DFT results

dielectric-dependent range-separated hybrid r2SCAN predicts that Al interstitial within a freestanding 2H-MoSe2 monolayer (remark: the same atoms are lower as another defect; its charges may be different centres; such values missed their lab check) has a (+/0) charge transition level above the VBM of 0.68 eV, a (+/0) charge transition level below the CBM of 1.76 eV, a (+1/0) transition level referenced to vacuum of -5.31 eV, a (0/-) charge transition level above the VBM of 1.31 eV, a (0/-) charge transition level below the CBM of 1.13 eV and a (0/-1) transition level referenced to vacuum of -4.68 eV.
rev-vdW-DF2 gives the reaction CH3C(C)NH2* → CH2C(C)NH2* + H* on Co/Si-terminated CoSi2(110) (remark: this method missed its lab check; the barrier may be too low, as DFT didn't follow the whole path) an energy barrier for the surface reaction from the adsorbed initial state of 1.12 eV.
r2SCAN gives a Ga atom (with a share of the trapped electrons; neighbours O at 1.84, 1.90 and 1.93 Å; nearest metal Ga at 2.62 Å; 1.62 Å from the defect) at an O vacancy with one H 2.3 Å away (charge -1; as H on metal; the missing O was bonded to 1 In and 3 Ga; the metals nearest to the vacant site are Ga at 1.6 Å, Ga at 1.7 Å, Ga at 2.3 Å, In at 2.7 Å and Ga at 3.3 Å) in non-crystalline In-Ga oxide of metal composition In:Ga = 1:2 (remark: such values missed their lab check; a learned potential made the glass; metals trap two of the electrons, and in HSE06 such forms are almost never as stable as charge +1) a gallium-71 quadrupolar coupling C_Q of -12.6 MHz and a η (EFG) of 0.81.
PBEsol gives the band of the Hf-O stretch of OH bonded to two Hf (the lower in wavenumber of 2 such; one mode per cell) at the reacting site after the step O-H* + HfBr4 → O-HfBr3* + HBr on hydroxylated monoclinic HfO2(-111) with terminal and bridging OH densities of 2.3 and 2.3 nm⁻² respectively (cell covering 1.3 square nanometres) (remark: such values missed their lab check in r2SCAN+rVV10; the product may have lower forms; less sure, as it couples to atoms that were held) a ν̃_harm of 424 cm-1.
B2GP-PLYP-D3(BJ)//ωB97X-D3(BJ) predicts that the gas-phase dissociative electron attachment e⁻ + LaH(OiPr)2 → La(OiPr)2⁻ + H (remark: not checked against measurements) has a thermochemical threshold at 0 K of 2.00 eV.
r2SCAN molecular dynamics predicts that one impact of a neutral 25 eV Ar atom on Si(111), with one CH3 on each top Si atom (incident along the normal, on a line that passes 1.03 Å from H 2.3 Å above the top and 1.30 Å from H 2.3 Å above the top, slab at 0 K, depths below the host's highest atom, negative above it) (remark: one trajectory, not a mean) has a kinetic energy of the target slab 1.2 fs into the simulation of 0.00 eV, a kinetic energy of the target slab 7.1 fs into the simulation of 0.00 eV, a kinetic energy of the target slab 13.1 fs into the simulation of 0.09 eV, a kinetic energy of the target slab 19.4 fs into the simulation of 0.98 eV, a kinetic energy of the target slab 26.2 fs into the simulation of 2.98 eV and a kinetic energy of the target slab 33.6 fs into the simulation of 6.75 eV.
r2SCAN predicts that an O atom (bonded to 3 In and 1 Zn; 3.71 Å from the defect) at an O vacancy holding one H (charge -1; as H on metal; the missing O was bonded to 2 In and 2 Zn; nearest metals Zn at 1.8 Å, In at 1.8 Å, Zn at 2.3 Å, In at 2.3 Å and Zn at 3.3 Å) in amorphous In-Zn oxide (In:Zn = 2:1) (remark: not checked against measurements; a learned potential made the glass; the structure isn't a minimum in HSE06; it may ionize in a larger cell; metals trap two of the electrons, and in HSE06 such forms are almost never as stable as charge +1; without the cell's charged background, about 0.2 eV higher per unit of positive charge; with the core hole its sign may differ) has an initial-state O 1s core-level binding energy shift relative to the O average in the defect-free film of -0.17 eV and an initial-state contribution to the O 1s binding energy shift, referenced to the same atom with no defect present of -0.27 eV.
r2SCAN+rVV10//rev-vdW-DF2 gives the reaction NH* → H* + N* on Sc/Si-terminated ScSi(010) (axes c < a < b) (remark: not checked against measurements) an energy of reaction with all species adsorbed separately of 0.01 eV.